First-principles data

compound & symmetry & system & method & surface energy σ [J/m²] \\
\hline
Zr2N2Se & P63/mmc & (10-11) surface plane, 12.2 Å thick layer & r²SCAN & 1.74 \\